Calculated properties

## MgSb2Te4 [R-3m]
r²SCAN shifted to the HSE06 gap + spin-orbit coupling results
computed onset above band gap: 0.15 eV
onset of direct absorption at 10 per μm: 1.25 eV
direct absorption at 589 nm: 61 per μm
efficiency of an ideal solar cell 0.5 μm thick by direct absorption: 13.0 %

## Rb2NiCo2S4 [Fmmm]
r²SCAN shifted to the HSE06 gap results
computed onset above band gap: 0.27 eV
onset of direct absorption at 10 per μm: 2.65 eV
direct absorption at 589 nm: 0.00 per μm
efficiency of an ideal solar cell 0.5 μm thick by direct absorption: 11.0 %

## BaAuS6 [P-1]
r²SCAN+rVV10 shifted to the HSE06 gap results
computed onset above band gap: 0.27 eV
onset of direct absorption at 10 per μm: 0.86 eV
efficiency of an ideal solar cell 0.5 μm thick by direct absorption: 14.7 %

## Ag2CuIBr2 [Cmc21]
r²SCAN+rVV10 shifted to the HSE06 gap results
computed onset above band gap: 0.02 eV
onset of direct absorption at 10 per μm: 4.15 eV
direct absorption at 589 nm: 0.00 per μm
efficiency of an ideal solar cell 0.5 μm thick by direct absorption: 17.2 %

## Na2Pu2O7 [C2/m]
r²SCAN shifted to the HSE06 gap results
computed onset above band gap: 0.01 eV
onset of direct absorption at 10 per μm: 1.89 eV
direct absorption at 589 nm: 13 per μm
efficiency of an ideal solar cell 0.5 μm thick by direct absorption: 25.2 %

## SrYAuTe3 [Cmcm]
r²SCAN+rVV10 shifted to the HSE06 gap results
computed onset above band gap: 0.52 eV
onset of direct absorption at 10 per μm: 2.65 eV
direct absorption at 589 nm: 4.7 per μm
efficiency of an ideal solar cell 0.5 μm thick by direct absorption: 21.0 %

## GePSe [Pnna]
r²SCAN+rVV10 shifted to the HSE06 gap results
computed onset above band gap: 0.28 eV
onset of direct absorption at 10 per μm: 2.87 eV
direct absorption at 589 nm: 0.00 per μm
efficiency of an ideal solar cell 0.5 μm thick by direct absorption: 11.2 %

## CaCd4O5 [I4/m]
r²SCAN shifted to the HSE06 gap results
computed onset above band gap: 1.04 eV
onset of direct absorption at 10 per μm: 3.28 eV
direct absorption at 589 nm: 0.00 per μm
efficiency of an ideal solar cell 0.5 μm thick by direct absorption: 5.1 %

## RbTlS [Pnma]
r²SCAN+rVV10 shifted to the HSE06 gap results
computed onset above band gap: 0.47 eV
onset of direct absorption at 10 per μm: 3.35 eV
direct absorption at 589 nm: 0.00 per μm
efficiency of an ideal solar cell 0.5 μm thick by direct absorption: 8.4 %

## La2CuTiS5 [Cmc21]
r²SCAN shifted to the HSE06 gap results
computed onset above band gap: 0.21 eV
onset of direct absorption at 10 per μm: 1.92 eV
direct absorption at 589 nm: 7.5 per μm
efficiency of an ideal solar cell 0.5 μm thick by direct absorption: 26.5 %

## Cu2MnHfS4 [I-42m]
r²SCAN shifted to the HSE06 gap results
computed onset above band gap: 0.15 eV
onset of direct absorption at 10 per μm: 3.03 eV
direct absorption at 589 nm: 0.00 per μm
efficiency of an ideal solar cell 0.5 μm thick by direct absorption: 6.7 %

## Ca2PuZrN4 [P2/m]
r²SCAN shifted to the HSE06 gap results
computed onset above band gap: 0.07 eV
onset of direct absorption at 10 per μm: 1.72 eV
direct absorption at 589 nm: 28 per μm
efficiency of an ideal solar cell 0.5 μm thick by direct absorption: 29.5 %

## Li2PaSe3 [Immm]
r²SCAN shifted to the HSE06 gap results
computed onset above band gap: 0.08 eV
onset of direct absorption at 10 per μm: 3.86 eV
direct absorption at 589 nm: 0.13 per μm
efficiency of an ideal solar cell 0.5 μm thick by direct absorption: 14.8 %

## Rb2KAu3Sb2 [R-3m]
r²SCAN+rVV10 shifted to the HSE06 gap results
computed onset above band gap: 0.25 eV
onset of direct absorption at 10 per μm: 2.17 eV
direct absorption at 589 nm: 7.9 per μm
efficiency of an ideal solar cell 0.5 μm thick by direct absorption: 22.8 %

## HgAlTeI [P3m1]
r²SCAN shifted to the HSE06 gap + spin-orbit coupling results
computed onset above band gap: 0.35 eV
onset of direct absorption at 10 per μm: 2.94 eV
direct absorption at 589 nm: 0.00 per μm
efficiency of an ideal solar cell 0.5 μm thick by direct absorption: 9.9 %

## Rb4Ag2BiAs [Amm2]
r²SCAN+rVV10 shifted to the HSE06 gap results
computed onset above band gap: 0.54 eV
onset of direct absorption at 10 per μm: 2.29 eV
direct absorption at 589 nm: 1.2 per μm
efficiency of an ideal solar cell 0.5 μm thick by direct absorption: 17.4 %

## Ba3PtSe2 [Immm]
r²SCAN+rVV10 shifted to the HSE06 gap results
computed onset above band gap: 0.06 eV
onset of direct absorption at 10 per μm: 2.86 eV
direct absorption at 589 nm: 0.00 per μm
efficiency of an ideal solar cell 0.5 μm thick by direct absorption: 8.7 %